Ga$_{15}$ZnCu$_{15}$CaTe$_{32}$ [P1]
functional: r2SCAN
magnetization M: 0.00 Bohr magnetons per atom

As$_{4}$O$_{8}$ [C2/c]
functional: r²SCAN+rVV10
density: 4.06 g cm⁻³
formation energy with respect to competing phases: 58 meV per atom
cohesive energy of the solid: 4.15 eV atom⁻¹

ScMg$_{6}$AgS$_{8}$ [Fm$\bar{3}$m]
functional: r2SCAN
B$_{0}$: 80 GPa

Ba$_{12}$TiO$_{20}$ [P4/nmm]
functional: r2SCAN
computed band gap: 1.84 eV